Al2VO4 (space group P4122) | r2SCAN | enthalpy of formation: -2.99 eV atom⁻¹
InAlO (space group P21/m) | r2SCAN | enthalpy of formation: -1.76 eV atom⁻¹
orthorhombic Cs2Pd3Se4 (space group Fmmm, #69) | HSEsol | enthalpy of formation: -0.93 eV atom⁻¹
orthorhombic Li2Mn2O12S3 (space group Pbcn, #60) | r²SCAN+U | enthalpy of formation: -1.95 eV atom⁻¹
LaSc3InN5 (space group C2/m) | r2SCAN | enthalpy of formation: -1.58 eV atom⁻¹
cubic CuO3V (space group Im-3, #204) | r2SCAN | enthalpy of formation: -1.84 eV atom⁻¹
orthorhombic FeMnSn (space group Pnma, #62) | r2SCAN | enthalpy of formation: 0.06 eV atom⁻¹
tetragonal Cu2O3Ra (space group I41/amd, #141) | r²SCAN+U | enthalpy of formation: -1.45 eV atom⁻¹